{"compound": "gas-phase Mn(CO)₅ fragmentation yielding Mn(CO)₄ and CO", "method": "B2GP-PLYP-D3(BJ)//ωB97X-D3(BJ)", "remark": "not checked against measurements; the double hybrid and the other functionals disagree; a ground state's spin is unsure; spin-contaminated", "D_0 [eV]": 2.77}
{"compound": "H₂S/a-Al₂O₃, clean amorphous surface", "system": "coverage 0.90 per nm², reacted: split into SH (on Al) and H (on O), 1 S-H bond opened", "method": "rev-vdW-DF2//r²SCAN+rVV10", "remark": "not checked against measurements; one small patch, and a learned potential made the glass; other products may be lower", "energy change on reactive adsorption of the gas-phase molecule (negative if exothermic) [eV]": -1.60}
{"compound": "initially bare a-HfO₂ with 7.5 HCl adsorbed per nm²", "system": "reaction HCl(g) → HCl(surface, split or whole), surface area of 1.20 nm² per cell", "method": "RPBE//r²SCAN+rVV10", "remark": "not checked against measurements; a rebuilt layer, which a real surface needn't reach; one patch of a glass that a learned potential made", "average reaction energy from zero to this coverage [eV]": -0.68, "mean differential reaction energy over the coverage step from 5.0 per nm² to this coverage [eV]": -0.16}
{"compound": "gas-phase reaction SiI3OC(CH3)(CHC(CH3)(O)) → CH3C(O)CHCCH2 + SiI3OH", "method": "CCSD(T)//PBE0-D3(BJ)", "remark": "not checked against measurements", "reaction enthalpy at 298 K [kJ mol⁻¹]": 126.9}
{"compound": "a-Si₂N₂O with NH₂, OH and NH surface densities of 1.7, 3.4 and 3.4 nm⁻²", "system": "reaction OH* + BuSH → SBu* + H2O (BuSH = butanethiol), A = 1.18 nm² per cell", "method": "r²SCAN+rVV10", "remark": "this method missed its lab check on barriers; its edge-sharing tetrahedra may be unusually reactive; one patch of a glass that a learned potential made; the slab has a lower form", "activation energy from the adsorbed state [eV]": 1.52, "TS energy relative to separated reactants [eV]": 0.79}
{"compound": "an isolated pair of neutral I and Xe atoms", "system": "lowest electronic state found, relative to the separate atoms", "method": "scalar-relativistic LDA", "remark": "not checked against measurements", "V(r = 0.35 Å) [eV]": 10176.7, "V(r = 0.4 Å) [eV]": 7120.0, "V(r = 0.45 Å) [eV]": 5107.3, "V(r = 0.5 Å) [eV]": 3763.1, "V(r = 0.6 Å) [eV]": 2088.5, "V(r = 0.7 Å) [eV]": 1255.8}
{"compound": "amorphous InGaZnO4 of low density (5.53 g/cm³)", "system": "In atom (with a share of the trapped electrons; neighbours O at 2.11, 2.14, 2.21, 2.24 and 2.34 Å; nearest metal In at 3.03 Å; 4.46 Å from the defect) at interstitial H (charge -1; as a hydroxyl; nearest metals Ga at 2.4 Å, In at 2.8 Å, In at 2.8 Å, Ga at 2.9 Å and Zn at 2.9 Å)", "method": "HSE06 ΔSCF on r²SCAN geometries", "remark": "not checked against measurements; a learned potential made the glass; it may ionize in a larger cell; metals trap two of the electrons, and in HSE06 such forms are almost never as stable as charge +1; includes a lasting rearrangement of the glass; without the cell's charged background, about 0.2 eV higher per unit of positive charge", "In 3d BE shift vs. mean In BE of the defect-free film [eV]": -0.22}
{"compound": "F on O's site in amorphous In-Ga-Zn oxide (In:Ga:Zn = 2:1:3)", "system": "charge -1, as a fluoride ion, with two electrons trapped near it, with F bonded to Ga at 1.90 Å, Zn at 2.05 Å, Zn at 2.25 Å", "method": "r²SCAN", "remark": "a learned potential made the glass; in a larger cell the conduction band may take its electrons", "highest harmonic LVM wavenumber of the defect in a rigid host [cm⁻¹]": 430, "Bader charge of that F [e]": -0.79}
{"compound": "the reaction Si(CH3)2(CHCH2)* → Si(CH3)(CHCH2)* + CH3* on Al-terminated θ-CuAl2(001)", "method": "optB88-vdW//rev-vdW-DF2", "remark": "not checked against measurements", "energy of reaction with all species adsorbed separately [eV]": -0.04}
{"compound": "CoSi2", "space_group": "Fm-3m", "system": "Ti on Si's site", "method": "RPBE on r²SCAN geometries", "remark": "not checked against measurements", "solution energy of Ti relative to bulk Ti and bulk Si [eV]": -0.20}
{"compound": "gaseous Si(NH2)(OMe)3", "method": "PBE0-D3(BJ)", "central-atom-to-ligand Si-N distance [Å]": 1.697, "central-atom-to-ligand Si-O distance [Å]": 1.632, "central Si atomic charge from intrinsic atomic orbitals [e]": 1.76, "Bader charge of the central Si atom [e]": 3.25}
{"compound": "the gas-phase dissociative ionization e⁻ + Ni(PH3) → Ni + PH3⁺ + 2 e⁻", "method": "B2GP-PLYP-D3(BJ)//ωB97X-D3(BJ)", "remark": "not checked against measurements; the double hybrid and the other functionals disagree", "thermochemical reaction threshold ΔE(0 K) [eV]": 11.72}
{"compound": "half-Heusler CuMgSb", "system": "DFT-r2SCAN optimised crystal structure", "method": "r²SCAN", "mean Fermi velocity vF [×10⁵ m/s]": 5.99}
{"compound": "the gas-phase reaction cyclo[CH2CH2CH2CH2CH2CH2CHCH] → cyclo[CH2CH2CH2CH2CHCHCHCH] + H2", "method": "transition-state theory on ωB97M(2)//PBE0-D3(BJ) with Lindemann falloff", "remark": "the same calculation in ωB97M-V missed its lab check on main-group rates", "lg(k/s⁻¹) at 300 °C in 100 Pa of N₂": -12.8}
{"compound": "c-Si", "system": "Cdᵢ, net magnetization 1 μB (q = +1), 0 μB (q = 0), metastable geometry for q = +1", "method": "r²SCAN", "remark": "one charge is never the lowest (negative U); one charge would lose its carrier to a band; such values missed their lab check", "Franck–Condon shift dFC in charge state 0, from the geometry of charge state +1 [eV]": 0.54}
{"compound": "Pt substituting for one Mo atom 4.0 Å beneath the stepped Mo(321) surface", "method": "rev-vdW-DF2", "remark": "this method missed its lab check on pure metals", "formation energy of substitutional Pt on the Mo site (referenced to the elemental solids) [eV]": 0.27}
{"compound": "OH-terminated α-cristobalite SiO₂(101) bearing 4.9 single Si–OH groups per square nanometer", "system": "N atom (in C6H20HfN3O3Zr; bonded to 2 C and Hf; accepting an H bond from O; one of 3 alike) of the adsorbed product of the step Zr-O-H* + Hf(NMe2)4 → Zr-O-Hf(NMe2)3* + HNMe2 (earlier: ZrCl4 binds at O-H and loses Cl as HCl, then H2O replaces the grafted group's Cl with OH, releasing HCl (three times)), adsorbed at an areal density of 0.61/nm²", "method": "PBEsol ΔSCF on r²SCAN+rVV10 geometries", "remark": "not checked against measurements; the product may have lower forms", "ΔEB(N 1s) vs. N bonded to 2 C and 1 Hf in Hf(NMe2)4(g) [eV]": 0.03}
{"compound": "Ta_2/c-TaN(100) (clean surface, distorted cubic substrate)", "method": "GGA-PBEsol", "remark": "a soft, vacancy-free slab, unlike the real crystal; the same calculation in r2SCAN+rVV10 missed its lab check; reactions weren't searched for, so a lower one may exist", "energy of the configuration with broken surface bonds relative to the lowest-energy intact one [eV]": -0.70}
{"compound": "amorphous mixed oxide of indium, gallium and zinc in the atomic proportions 3:1:1", "system": "O atom (bonded to 3 In and 1 Ga at 1.95 to 2.25 Å), sample 4, generated by quenching, no defect introduced", "method": "r²SCAN with semicore states", "remark": "such values missed their lab check; a learned potential made the glass", "C_Q(¹⁷O) [MHz]": 2.52}
{"compound": "wurtzite ZnO alloyed with Mg at 16.7% of the cation sites", "system": "stress-free, Zn₄₀Mg₈O₄₈ SQS supercell, one configuration", "method": "HSE", "remark": "this method missed its lab check", "theoretical VBM–CBM gap (counting any defect levels) [eV]": 2.91}
{"compound": "WSi₂", "space_group": "I4/mmm, No. 139", "system": "self-supporting film (orientation (110), thickness 0.68 nm), 3 atomic planes, ordered array of 5.6 F adatoms per nm² on the upper surface", "method": "r²SCAN", "remark": "this method missed its lab check on elements' work functions; magnetic here, unlike the bulk, perhaps spuriously", "mean work function φ (upper and lower surfaces) [eV]": 5.23}
{"compound": "Ta", "space_group": "Im3̄m, No. 229", "system": "self-supporting film (orientation (111), thickness 1.81 nm), 19 monolayers, 300 K, transport along [12̄1]", "method": "r²SCAN", "remark": "not checked against measurements; magnetic here, unlike the bulk, perhaps spuriously; functionals differ widely on its moments", "ballistic conductance per unit width for a Fermi level shift of -0.2 eV [G₀/nm]": 18.7, "ballistic conductance per unit width for a Fermi level shift of -0.1 eV [G₀/nm]": 16.2, "ballistic conductance per unit width for a Fermi level shift of +0.1 eV [G₀/nm]": 14.6, "ballistic conductance per unit width for a Fermi level shift of +0.2 eV [G₀/nm]": 13.4}
{"compound": "substrate-free Hf₀.₅Zr₀.₅O₂ film 6 cation layers thick, cut parallel to the (001) plane of the antipolar Pbca crystal", "system": "bare slab biaxially strained by +3%, Hf and Zr on alternating cation planes, indices based on a 10.0 × 5.2 × 5.1 Å unit cell", "method": "r²SCAN+rVV10", "remark": "not checked against measurements; the k-mesh can miss a band edge", "average ionization potential of the two surfaces [eV]": 8.04, "Eea averaged over the two sides [eV]": 3.92, "theoretical VBM–CBM gap (counting any surface states) [eV]": 4.12}
{"compound": "rutile modification of TiO₂", "system": "(101) film strained 50% of the way to the lattice of RhO2, space group P21/c, the ideal rutile cell's axes", "method": "LDA", "remark": "not checked against measurements", "a-axis length [Å]": 4.562, "b [Å]": 4.490, "cell length c [Å]": 2.925, "cell volume per formula unit [Å³]": 29.96, "largest cell-angle deviation Δθ_max from 90° [degrees]": 0.6}
{"compound": "amorphous In-Ga-O with In:Ga = 3:1", "system": "O atom (bonded to 3 In at 2.01 to 2.16 Å), sample 2, generated by quenching, no defect introduced", "method": "r²SCAN", "remark": "such values missed their lab check; a learned potential made the glass", "C_Q(¹⁷O) [MHz]": 3.78, "EFG tensor asymmetry": 0.45}
{"compound": "the gas-phase dissociative ionization e⁻ + InHF → InF⁺ + H + 2 e⁻", "method": "r²SCAN-D4//ωB97X-D3(BJ)", "remark": "not checked against measurements", "thermochemical reaction threshold ΔE(0 K) [eV]": 10.72}
{"compound": "gas-phase dissociative electron attachment e⁻ + BCl2(OEt) → BCl2⁻ + OEt", "method": "CCSD(T)//ωB97X-D3(BJ)", "remark": "not checked against measurements; a structure keeps a stray imaginary mode", "thermochemical reaction threshold ΔE(0 K) [eV]": 4.44}
{"compound": "lone iridium adatom at an A step on Ir(111) whose edge has silver in every second site", "method": "transition-state theory on RPBE with r²SCAN+rVV10's prefactor", "remark": "the same calculation in r2SCAN+rVV10 missed its lab check on barriers; the adatom is metastable, as it's lower once it enters or rearranges the surface; the added element's arrangement is assumed", "adatom jump rate per path on the terrace at 25 °C [s⁻¹]": 330, "adatom jump rate per path on the terrace at 100 °C [s⁻¹]": 33000, "adatom jump rate per path on the terrace at 250 °C [s⁻¹]": 6.4e+06, "adatom jump rate per path on the terrace at 400 °C [s⁻¹]": 1.2e+08}
{"compound": "GeCl4 adsorbed on bare Rh(111)", "system": "coverage 1.01 per nm², reacted: split into Ge (on Rh) and 4 × Cl (on Rh), 4 Ge-Cl bonds opened", "method": "r²SCAN+rVV10", "q_Bader(adsorbate), summed over its original atoms [e]": -1.19, "work function change upon adsorption [eV]": -0.20}
{"compound": "(Mg, Ti)-codoped w-AlN with Mg on 8.33% and Ti on 8.33% of cation sites", "system": "(0001) film, biaxial strain ε = +3%, one quasi-random cation arrangement in an Al₄₀Mg₄Ti₄N₄₈ cell", "method": "r²SCAN+rVV10", "remark": "this method missed its lab check", "kt² [%]": 23.5}
{"compound": "3C-SiC", "system": "Ta_C, charge state +3, off-site Ta (interstitial–vacancy-like), free-carrier scattering neglected, defect concentration 1×10²⁰ cm⁻³", "method": "r²SCAN + T-matrix and Boltzmann transport", "remark": "this method missed its lab check on dopants that give free carriers; may not be converged in the phonon mesh", "lattice thermal conductivity at 300 K with defect scattering from the mass difference only [W m⁻¹ K⁻¹]": 169}
{"compound": "O_Al in NiAl(100) (Al termination, depth 2.9 Å)", "system": "optimized geometry has O off its nominal site", "method": "r²SCAN+rVV10 on rescaled rev-vdW-DF2 geometries", "remark": "the same calculation in rev-vdW-DF2 missed its lab check on pure metals; run without spin, though it may be magnetic; metastable, as a structure with a displaced host atom lies lower", "segregation energy relative to the equivalent site 5.7 Å below the surface (negative if this site is favored) [eV]": -1.26}